an O vacancy with added 2 F near the interface of SiO2 on Si(001) (model 3), 0.3 Å into the Si from interface 1 by DFT-HSE06 (remark: one site in one model; includes a wider rearrangement of the stack; not checked against measurements) -> energy of passivation with F2 molecules as the source or sink of atoms (E_F midway between the Si VBM and CBM, negative if exothermic) -7.95 eV, passivation reaction energy (negative if exothermic) from 2 HF, releasing H2 (Fermi level at mid-gap of Si) -2.14 eV
Cu2O(111) (clean surface), Ga atom (in C2H6Ga; bonded to 2 C, and to 2 O of the surface) of reacted GaMe3 (split into C2H6Ga (on O) and CH3O (with O from the slab, with no bond to the surface)), adsorbed at an areal density of 0.81/nm² by r2SCAN on r2SCAN+rVV10 geometries (remark: another termination may be more stable; the surface is metastable, as it has a lower form; includes a rearrangement of the slab; other products may be lower) -> initial-state Bader charge of Ga (no core hole) 1.47 e, final-state Bader charge of Ga, including the core-hole charge 1.79 e, adsorbate's uptake of Bader electrons in response to core ionisation (overstates the charge transfer) 0.23
SiO2 on the polar faces of GaN, Ga dangling bond (backed by three N) with Si in place of the Ga (charge +2; 1.3 Å into the GaN from the interface at the Ga face (0001) of GaN; nearest its centre are Si at 0.0 Å, N at 1.7 Å and N at 1.7 Å) in a stack by PBEsol on HSE06 geometries (remark: atoms' shifts narrowly missed their lab check; one small model of the interface) -> mean initial-state N 1s core-electron binding energy shift (ΔCEBE) induced by the defect on 2 atoms lying 1.7 Å from its centre, the lower in value of 2 classes at that radius 1.64 eV, defect-induced N 1s core-level binding energy shift (initial-state approximation, single atom at 1.7 Å from the defect centre, higher-valued of 2 groups there) 1.79 eV, defect-induced initial-state N 1s CLS of a single atom at 2.6 Å from the centre of the defect 1.19 eV, defect-induced initial-state Ga 2p binding-energy shift averaged over 2 atoms 2.8 Å from the defect center 1.23 eV, defect-induced initial-state Ga 2p CLS of a single atom at 2.9 Å from the centre of the defect 1.29 eV, initial-state ΔBE(Ga 2p) due to the defect (single atom, lower ΔBE of 2 site types 3.2 Å from defect center) 1.02 eV
interstitial H at the coincidence interface of tetragonal MoSi2(110) with β-Si3N4(0001), areal solute density 1/0.53 nm⁻², commensurate 3:1 surface cells, θ = 29.9°, ε(Si3N4) = 3.1%, 2.8% by DFT-PBEsol (remark: not checked against measurements; an idealized interface, with no sites tried inside the Si3N4) -> segregation energy at the most stable site, relative to an interstitial site in bulk MoSi2 (negative = favourable) -1.79 eV
bixbyite indium sesquioxide (space group #206), Cd_In defect, 6-fold O-coordinated In site, mean distance 2.19 Å, total magnetic moment 1 μB for q = 0 and 0 μB for q = -1 by r2SCAN + one-dimensional multiphonon theory with HSE06 coupling (remark: the host also self-traps holes; from an extrapolated curve; near or past the s-wave limit, so it only shows fast capture; such values missed their lab check badly, and real capture can be far faster) -> direct NMP hole capture cross section, 300 K, charge state -1 9e-14 cm²
individual Zr adatom at the Ti(0001) B-step with triangular microfacets by transition-state theory on RPBE with PBEsol's prefactor (remark: the same calculation in r2SCAN+rVV10 missed its lab check on barriers) -> Γ_hop per path for step descent at 25 °C 2.4e-14 s⁻¹, Γ_hop per path for step descent at 100 °C 3.7e-09 s⁻¹, Γ_hop per path for step descent at 250 °C 0.0031 s⁻¹, Γ_hop per path for step descent at 400 °C 5.9 s⁻¹
reaction Rh(CH2CHCH2)(CO)2* → Rh(CH2CHCH2)(CO)* + CO* on Si-terminated MnP-type RhSi(011) (axes b < a < c) precovered with 7.6 I per nm², simulation cell of 1.58 nm² in the surface plane by harmonic transition-state theory on rev-vdW-DF2 (remark: this method missed its lab check on clean surfaces' barriers; an adsorbed state may be short-lived; may be too fast, as any rise to the separated fragments isn't counted) -> log₁₀ of the forward rate constant k_f (s⁻¹) at 200 °C 1.8, log₁₀ of the forward rate constant k_f (s⁻¹) at 300 °C 3.9, log₁₀ of the forward rate constant k_f (s⁻¹) at 400 °C 5.3
Si_Hf + V_O complex at the (100)-plane 180° domain wall in Pca2₁ orthorhombic Hf0.5Zr0.5O2, tetragonal displacement pattern reversed, zero shift between polar layers, layered cation ordering alternating along the c axis, defect pair with q = 0 at (0, 0, 0) and (0.25, -0.25, 0.25) in nonpolar parent coordinates, O site of coordination number 3, areal pair density 1/(51 Å²) on the wall by LDA on r2SCAN+rVV10 geometries (remark: not checked against measurements; the defect partly reverses its neighbours) -> energy difference between the two domains (absolute value) 0.023 eV
Sn at the coincidence interface of Rh(111) with β-Si3N4(0001), substituting for Rh 1.1 Å from the interface plane, one solute atom per 1.56 nm², matched at 25:3 surface cells, rotated by 30°, Si3N4 strained by 2% and 2% by DFT-r2SCAN (remark: not checked against measurements; an idealized interface, with no sites tried inside the Si3N4) -> segregation energy ΔE_seg from a bulk Rh substitutional site (negative if bound) -0.56 eV
diamond (carbon), Mg_C–Ge_C, spin magnetic moments of 1 and 0 μB in charge states -1 and -2, respectively by DD-r2SCAN (remark: it has rearranged away from the named sites; the pair isn't bound at some charges) -> configuration-coordinate difference ΔQ between the q = -1 and q = -2 equilibrium geometries 0.91 amu^½ Å, maximum ionic displacement between the -1 and -2 charge states 0.11 angstrom
gas-phase ligand exchange TaH3Cp2 + Al(CH3)3 → TaH3(CH3)Cp + Al(CH3)2Cp by PW6B95-D3(BJ)//ωB97X-D3(BJ) (remark: not checked against measurements) -> enthalpy change from reactants to products at 298 K 191.4 kJ/mol
adsorbate-free Cu(100), C atom (in C2H5; bonded to 2 H and C, and to 2 Cu of the surface) of the adsorbed product of the step ZnEt2 → ZnEt* + Et*, adsorbed at an areal density of 0.99/nm² by PBEsol ΔSCF on r2SCAN+rVV10 geometries (remark: its lab check passed, but had no case like this; the product may have lower forms) -> BE(C 1s) relative to the Fermi edge with single-line experimental calibration 283.56 eV
pristine Ta(110) surface, reaction C5H5* + H* → CpH (ligand's removal by adsorbed hydrogen; following CpH → C5H5* + H*), 1.23 nm² slab cell by r2SCAN+rVV10 -> transition-state interatomic distance of the H–C bond made in the reaction 1.46 angstrom, length of the shortest of 3 scissile H–Ta bonds in the TS geometry 3.99 angstrom, TS bond length r(H–Ta), longest of 3 bonds broken in the reaction 6.85 angstrom, length of the shortest of 9 scissile C–Ta bonds in the TS geometry 2.23 angstrom, TS bond length r(C–Ta), longest of 9 bonds broken in the reaction 2.43 angstrom, lower-bound estimate of the transition structure's imaginary frequency 982 cm^-1
aniline adsorbed on zinc-blende ZnS(110), with one H2S for each top Zn, a third of them split into SH and H, 0.82 intact molecules per nm² by RPBE-D3//r2SCAN+rVV10 (remark: not checked against measurements; at best metastable, as a reacted form is lower in r2SCAN+rVV10) -> adsorption energy, negative when adsorption is favourable -0.57 eV
unpassivated (110) face of rutile-structured SnO2, ordered monolayer of the carboxylic acid C19H38O2 (R-COOH → RCOO* + H*, R = octadecyl, H* on a surface anion), 3.11 molecules/nm², 2 per cell by rev-vdW-DF2 (remark: this kind of calculation missed its lab check; sensitive to the slab's thickness; such tilts were far too large) -> mean polar angle of the tail axes w.r.t. the surface normal 58 degrees
Si(100)-(2×1):H with one H bonded to each Si of every dimer, band of the Si-C stretch of CH2 bonded to C and Si (one mode per cell) at the reacting site after the step Si-H* + Si(nPr)Cl3 → Si-Si(nPr)Cl2* + HCl, lateral cell size 1.2 nm² by rev-vdW-DF2 (remark: not checked against measurements; the product may have lower forms) -> IR band intensity per simulation cell (electric field along the surface normal) 6.8 km/mol